Simulation summary

Within r2SCAN meta-GGA, Zr3Pd4Bi2Sb2 [I-42m] is found to have a principal component of the electric field gradient at the bismuth site of -24.5 ×10²¹ V/m², an EFG asymmetry (Bi) of 0.17, an absolute value of eQV_zz/h at the bismuth nucleus of 250 MHz, a maximum bismuth nuclear quadrupole resonance (NQR) frequency of 41.5 MHz, a principal component of the electric field gradient at the antimony site of 5.42 ×10²¹ V/m² and an EFG asymmetry (Sb) of 0.76. Within r2SCAN+rVV10, GaGeAsS [P3m1] is found to have a principal component of the electric field gradient at the sulfur site of -8.42 ×10²¹ V/m², an EFG asymmetry (S) of 0.00, an absolute value of eQV_zz/h at the sulfur nucleus of 14.1 MHz and a maximum sulfur nuclear quadrupole resonance (NQR) frequency of 7.07 MHz. Within r2SCAN+rVV10, Ca2YTe3 [Immm] is found to have a principal component of the electric field gradient at the calcium site of -0.32 ×10²¹ V/m², an EFG asymmetry (Ca) of 0.03, an absolute value of eQV_zz/h at the calcium nucleus of 0.311 MHz, a maximum calcium nuclear quadrupole resonance (NQR) frequency of 0.067 MHz, a principal component of the electric field gradient at the yttrium site of 1.67 ×10²¹ V/m² and an EFG asymmetry (Y) of 0.47. LaYAsSe [R3m] was studied in r2SCAN+rVV10, where its principal component of the electric field gradient at the arsenic site equals 1.08 ×10²¹ V/m², its EFG asymmetry (As) equals 0.00, its absolute value of eQV_zz/h at the arsenic nucleus equals 8.13 MHz, its maximum arsenic nuclear quadrupole resonance (NQR) frequency equals 4.07 MHz, its principal component of the electric field gradient at the selenium site equals -1.48 ×10²¹ V/m² and its EFG asymmetry (Se) equals 0.00. Sr3Al3TaSi2O14 [P321] was studied in r2SCAN meta-GGA, where its principal component of the electric field gradient at the strontium site equals 3.77 ×10²¹ V/m², its EFG asymmetry (Sr) equals 0.10, its absolute value of eQV_zz/h at the strontium nucleus equals 27.8 MHz, its maximum strontium nuclear quadrupole resonance (NQR) frequency equals 4.62 MHz, its principal component of the electric field gradient at the aluminum site equals -2.23 ×10²¹ V/m² and its EFG asymmetry (Al) equals 0.04. Ni20Zn3B6 [Fm-3m] was studied in r2SCAN meta-GGA, where its principal component of the electric field gradient at the boron site equals 0.21 ×10²¹ V/m², its EFG asymmetry (B) equals 0.00, its absolute value of eQV_zz/h at the boron nucleus equals 0.209 MHz and its maximum boron nuclear quadrupole resonance (NQR) frequency equals 0.105 MHz. Within r2SCAN+rVV10, Rb2KGaBr4 [P2/m] is found to have a principal component of the electric field gradient at the potassium site of 0.59 ×10²¹ V/m², an EFG asymmetry (K) of 0.38, an absolute value of eQV_zz/h at the potassium nucleus of 0.864 MHz, a maximum potassium nuclear quadrupole resonance (NQR) frequency of 0.442 MHz, a principal component of the electric field gradient at the gallium site of 0.35 ×10²¹ V/m² and an EFG asymmetry (Ga) of 0.32. RaSrSi [Pnma] was studied in r2SCAN meta-GGA, where its principal component of the electric field gradient at the radium site equals 16.1 ×10²¹ V/m², its EFG asymmetry (Ra) equals 0.44, its principal component of the electric field gradient at the strontium site equals 1.37 ×10²¹ V/m², its EFG asymmetry (Sr) equals 0.12, its absolute value of eQV_zz/h at the strontium nucleus equals 10.1 MHz and its maximum strontium nuclear quadrupole resonance (NQR) frequency equals 1.68 MHz. Within r2SCAN+rVV10, C16H4N2S2F6 [P-1] is found to have a principal component of the electric field gradient at the nitrogen site of -8.05 ×10²¹ V/m², an EFG asymmetry (N) of 0.12, an absolute value of eQV_zz/h at the nitrogen nucleus of 3.98 MHz, a maximum nitrogen nuclear quadrupole resonance (NQR) frequency of 3.10 MHz, a principal component of the electric field gradient at the sulfur site of 16.4 ×10²¹ V/m² and an EFG asymmetry (S) of 0.72. Mg3Ir3Zn2B [P-62m] was studied in r2SCAN meta-GGA, where its principal component of the electric field gradient at the magnesium site equals -0.57 ×10²¹ V/m², its EFG asymmetry (Mg) equals 0.20, its absolute value of eQV_zz/h at the magnesium nucleus equals 2.75 MHz, its maximum magnesium nuclear quadrupole resonance (NQR) frequency equals 0.819 MHz, its principal component of the electric field gradient at the zinc site equals 12.4 ×10²¹ V/m² and its EFG asymmetry (Zn) equals 0.00. Within r2SCAN+rVV10, C17H16O4S2 [C2/c] is found to have a principal component of the electric field gradient at the sulfur site of 2.02 ×10²¹ V/m², an EFG asymmetry (S) of 0.82, an absolute value of eQV_zz/h at the sulfur nucleus of 3.40 MHz and a maximum sulfur nuclear quadrupole resonance (NQR) frequency of 1.88 MHz. HfZrZn2Ga [Amm2] was studied in r2SCAN meta-GGA, where its principal component of the electric field gradient at the hafnium site equals -19.0 ×10²¹ V/m², its EFG asymmetry (Hf) equals 0.25, its absolute value of eQV_zz/h at the hafnium nucleus equals 1548 MHz, its maximum hafnium nuclear quadrupole resonance (NQR) frequency equals 330 MHz, its principal component of the electric field gradient at the zirconium site equals -7.11 ×10²¹ V/m² and its EFG asymmetry (Zr) equals 0.28. Within r2SCAN meta-GGA, SrAg3Al2 [Pnma] is found to have a principal component of the electric field gradient at the strontium site of 3.30 ×10²¹ V/m², an EFG asymmetry (Sr) of 0.97, an absolute value of eQV_zz/h at the strontium nucleus of 24.3 MHz, a maximum strontium nuclear quadrupole resonance (NQR) frequency of 3.72 MHz, a principal component of the electric field gradient at the aluminum site of -0.91 ×10²¹ V/m² and an EFG asymmetry (Al) of 0.65. Within r2SCAN meta-GGA, Rh4SnAs3 [Pm] is found to have a principal component of the electric field gradient at the tin site of -11.5 ×10²¹ V/m² and an EFG asymmetry (Sn) of 0.79. AgNb2F11 [Ibam] was studied in r2SCAN meta-GGA, where its principal component of the electric field gradient at the silver site equals -2.26 ×10²¹ V/m², its EFG asymmetry (Ag) equals 0.45, its principal component of the electric field gradient at the niobium site equals 17.3 ×10²¹ V/m², its EFG asymmetry (Nb) equals 0.73, its absolute value of eQV_zz/h at the niobium nucleus equals 133 MHz and its maximum niobium nuclear quadrupole resonance (NQR) frequency equals 21.3 MHz. Within r2SCAN+U+rVV10, Rb2WBr6 [C2/m] is found to have a principal component of the electric field gradient at the rubidium site of 0.52 ×10²¹ V/m², an EFG asymmetry (Rb) of 0.09, an absolute value of eQV_zz/h at the rubidium nucleus of 1.69 MHz, a maximum rubidium nuclear quadrupole resonance (NQR) frequency of 0.848 MHz, a principal component of the electric field gradient at the tungsten site of 29.1 ×10²¹ V/m² and an EFG asymmetry (W) of 0.39.